Calculated properties

- 2×1-reconstructed (100) face of silicon with one hydrogen atom chemisorbed on every dimer atom, band of the twist of CH2 bonded to C and Si (mixed with the rock of CH3 bonded to C; the lower in wavenumber of 2 such; one mode per cell) at the reacting site after the step Si-H* + Si(nPr)(OMe)3 → Si-Si(nPr)(OMe)2* + MeOH, 1.2 nm² per periodic cell: r²SCAN+rVV10 (remark: the product may have lower forms) share of the named motion in the band 48 %
- hydroxylated α-Al2O3(0001), with 15.3 bridging OH per nm², band of the rock of SiH3 bonded to O (mixed with the bend of OH bonded to two Al; the higher in wavenumber of 2 such; one mode per cell) at the reacting site after the step O-H* + SiH3(NSi2H6) → O-SiH3* + disilazane, 1.4 nm² cell: r²SCAN+rVV10 (remark: the product may have lower forms) share of the named motion in the band 73 %
- low-cristobalite SiO2(101) (single-silanol coverage: 4.9 nm⁻²), band of the rock of CH2 bonded to two C (mixed with the rock of CH3 bonded to C; one mode per cell) at the reacting site after the step O-H* + Ru(EtCp)(dmpd) → O-Ru(EtCp)* + Hdmpd (dmpd = 2,4-dimethylpentadienyl), 1.6 nm² per periodic cell: r²SCAN+rVV10 (remark: the product may have lower forms) share of the named motion in the band 48 %
- AlN(0001) covered by 3/4 ML NH2 + 1/4 ML NH3 at Al atop sites, band of the rock of NH2 bonded to Al (the 3rd highest in wavenumber of 3 such; 2 modes per cell), 1.0 nm² per periodic cell: r²SCAN+rVV10 (remark: the slab has an unscreened polarization field) share of the named motion in the band 65 %
- hydroxylated (-111)-oriented monoclinic HfO2 surface with 2.3 × 10¹⁴ terminal and 2.3 × 10¹⁴ bridging OH per cm², band of the torsion of OH bonded to Hf (mixed with the Hf-O stretch of OH bonded to Hf; one mode per cell) at the reacting site before the step O-H* + SiMe3Cl → O-SiMe3* + HCl, 1.3 nm² per periodic cell: r²SCAN+rVV10 share of the named motion in the band 64 %
- 2×1-reconstructed (100) face of germanium with one hydrogen atom chemisorbed on every dimer atom, band of the rock of CH2 bonded to C and N (mixed with the rock of CH3 bonded to C; rock of CH3 bonded to N; the higher in wavenumber of 2 such; 2 modes per cell) at the reacting site after the step Ge-H* + Hf(NEtMe)4 → Ge-Hf(NEtMe)3* + HNEtMe, 1.3 nm² per periodic cell: r²SCAN+rVV10 (remark: the product may have lower forms) share of the named motion in the band 31 %
- β-Si3N4(0001) with 6.0 NH2/nm² and 6.0 NH/nm², band of the antisymmetric Mo-Cl stretch of Cl bonded to Mo (mixed with the skeletal bend at Mo bonded to three Cl and two N; skeletal bend at Si bonded to four N; one mode per cell) at the reacting site after the step N-MoCl4* + NH3 → N-MoCl3(NH2)* + HCl (earlier: MoCl5 binds at N-H and loses Cl as HCl; one surface proton had also moved), 1.5 nm² per periodic cell: r²SCAN+rVV10 (remark: the product may have lower forms; less sure, as it couples to atoms that were held) share of the named motion in the band 64 %